- triclinic Mo₃ReS₆Te₂ (space group P1), substitutional arsenic impurity at the sulfur site (As_S) (site 6 of 6), site fraction 1/12: HSE06+D3(BJ) density of electronic states g(E) within roughly 0.4 eV on either side of the Fermi level 0.165 states/eV per atom